We ran PBEsol on the band of the bend of OH bonded to Si (mixed with the motion of the slab's own bonds; Si-O stretch of OH bonded to Si; 8 modes per cell) at the reacting site before the step O-H* + HfCl4 → O-HfCl3* + HCl on (111) face of silicon with one OH grafted onto each outermost silicon atom (1.2 nm² supercell) (remark: an idealized termination) and found that its harmonic wavenumber (intensity-weighted mean) is 916 cm-1.
We ran PBEsol on the band of the rock of CH3 bonded to N (the 3rd highest in wavenumber of 3 such; one mode per cell) at the reacting site before the step SiMe3* → SiMe2* + Me* (earlier: SiMe3(NMe2) dissociates at its bond to NMe2) on bare Ir(111) (1.0 nm² cell) (remark: such values missed their lab check in r2SCAN+rVV10) and found that its harmonic wavenumber is 1022 cm-1.
We ran r2SCAN+rVV10 on the band of the O-H stretch of hydrogen-bonded OH bonded to Si (one mode per cell) at the reacting site after the step O-HfCl3* + H2O2 → O-HfCl2(OOH)* + HCl (earlier: HfCl4 binds at O-H and loses Cl as HCl) on α-cristobalite SiO₂(101) with a single-silanol density of 4.9 nm⁻² (1.6 nm² supercell) (remark: such values missed their lab check in r2SCAN+rVV10; the product may have lower forms) and found that its harmonic wavenumber is 3552 cm-1 and its harmonic wavenumber with D in place of H is 2588 cm-1.
When the band of the Hf-O stretch of O bonded to Hf and two Zn (mixed with the symmetric Zn-O stretch of O bonded to Hf and two Zn; one mode per cell) at the reacting site before the step O-HfCl3* + H2O → O-HfCl2(OH)* + HCl (earlier: HfCl4 binds at O-H and loses Cl as HCl) on InGaZnO₄ (amorphous, surface OH: 6.9 nm⁻²) (1.2 nm² supercell) is calculated with r2SCAN+rVV10 (remark: such values missed their lab check in r2SCAN+rVV10; one small patch, and a learned potential made the glass; other bonds also changed, which the equation doesn't show), the harmonic wavenumber is 712 cm-1 and the harmonic wavenumber with D in place of H is 707 cm-1.